Simulation summary

Compound, Case, Method, Remark, Result
the aqueous cleavage of the Si-O bond of Si(OH)2-O in the ring Si(OH)2O(Si(OH)2O)3 (a cluster model of SiO2) by H3PO4, "3 further explicit waters, etchant at 1 mol/L, associative path", ωB97M-V/SMD//B3LYP-D4, this method missed its lab check, "Gibbs energy of the reactant complex relative to the separated reactants (25 °C) -7.0 kJ/mol; Gibbs energy of the first transition state relative to the separated reactants (Si-O forms, 25 °C) 47.0 kJ/mol; Gibbs energy of the intermediate relative to the separated reactants (adduct, 25 °C) 43.6 kJ/mol; Gibbs energy of the second transition state relative to the separated reactants (Si-O breaks and H transfer, 25 °C) 56.9 kJ/mol; Gibbs energy of the product complex relative to the separated reactants (25 °C) 12.0 kJ/mol"
gas-phase dissociative electron attachment e⁻ + GaMe2(NHtBu) → GaMe(NHtBu)⁻ + CH3, -, B2GP-PLYP-D3(BJ)//ωB97X-D3(BJ), not checked against measurements, thermochemical threshold energy at 0 K 2.01 eV